DFT results

When a neutral Cl vacancy in LiAgCl2 [I-42d] (32-atom cell, from the pure elements) is calculated with GGA-PBEsol, the defect formation enthalpy ΔHf is 3.32 eV.